When the gas-phase EI fragmentation pathway InH2I + e⁻ → InH2 + I⁺ + 2e⁻ is calculated with B2GP-PLYP-D3(BJ)//ωB97X-D3(BJ) (remark: not checked against measurements), the 0 K thermochemical limit for the reaction is 13.37 eV.
When the gas-phase dissociative ionization e⁻ + C2F3I → CFI + CF2⁺ + 2 e⁻ (parent molecule: trifluoroiodoethylene) is calculated with PBE0-D3(BJ)//ωB97X-D3(BJ), the 0 K thermochemical limit for the reaction is 15.14 eV.
When the gas-phase dissociative ionization e⁻ + Si(NMe2) → Si⁺ + NMe2 + 2 e⁻ is calculated with r2SCAN-D4//ωB97X-D3(BJ) (remark: not checked against measurements), the 0 K thermochemical limit for the reaction is 12.09 eV.
We ran ωB97M-V//ωB97X-D3(BJ) on the gas-phase dissociative electron attachment e⁻ + RuI2(CO) → RuI2⁻ + CO (remark: not checked against measurements) and found that its 0 K thermochemical limit for the reaction is -1.76 eV.
We ran ωB97M-V//ωB97X-D3(BJ) on the gas-phase EI fragmentation pathway In(O)H + e⁻ → InH + O⁺ + 2e⁻ (remark: not checked against measurements) and found that its 0 K thermochemical limit for the reaction is 17.03 eV.
When the gas-phase ion-pair formation e⁻ + OsO3 → OsO2⁺ + O⁻ + e⁻ is calculated with CCSD(T)//ωB97X-D3(BJ) (remark: not checked against measurements; some of this molecule's thresholds have a large triples correction), the 0 K thermochemical limit for the reaction is 14.67 eV.
We ran B2GP-PLYP-D3(BJ)//ωB97X-D3(BJ) on the gas-phase dissociative ionization e⁻ + AlMe2(OSiMe3) → AlMe2 + OSiMe3⁺ (rearranged) + 2 e⁻ (remark: not checked against measurements) and found that its 0 K thermochemical limit for the reaction is 11.84 eV.
We ran PBE0-D3(BJ)//ωB97X-D3(BJ) on the gas-phase dissociative electron attachment e⁻ + SnH3(vinyl) → SnH2(vinyl) + H⁻ (remark: not checked against measurements) and found that its 0 K thermochemical limit for the reaction is 2.48 eV.
We ran r2SCAN-D4//ωB97X-D3(BJ) on the gas-phase dissociative ionization e⁻ + AsMe2(NHMe) → AsMe2 + NHMe⁺ (rearranged) + 2 e⁻ (remark: not checked against measurements) and found that its 0 K thermochemical limit for the reaction is 8.61 eV.
We ran B2GP-PLYP-D3(BJ)//ωB97X-D3(BJ) on the gas-phase dissociative electron attachment e⁻ + PH2Ph → PHPh + H⁻ (remark: not checked against measurements) and found that its 0 K thermochemical limit for the reaction is 2.72 eV.
We ran r2SCAN-D4//ωB97X-D3(BJ) on the gas-phase ion-pair formation e⁻ + tBuCl → tBu⁺ + Cl⁻ + e⁻ (parent molecule: tert-butyl chloride) (remark: not checked against measurements) and found that its 0 K thermochemical limit for the reaction is 6.59 eV.
When the AlF(NH2)⁻ + NH2 channel of dissociative attachment to AlF(NH2)2 in the gas phase is calculated with ωB97M-V//ωB97X-D3(BJ) (remark: not checked against measurements), the 0 K thermochemical limit for the reaction is 3.15 eV.